When Cs3Ba4(CO3)3F5 (P63mc) is calculated with DFT-r2SCAN, the bulk modulus B is 43 GPa. We ran DFT-r2SCAN on SrCO3 (P21/m) and found that its bulk modulus B is 63 GPa. Experiment gives SrCO3 (strontianite (aragonite type), Pnma) a bulk modulus of 59 GPa (single crystal, 298 K, adiabatic, aggregate from single-crystal stiffnesses, Brillouin spectroscopy). When LiZrNiGa (F-43m) is calculated with DFT-r2SCAN, the bulk modulus B is 124 GPa. We ran DFT-r2SCAN on CdO (Fm-3m) and found that its bulk modulus B is 149 GPa. In the lab, it shows a bulk modulus of 140 GPa.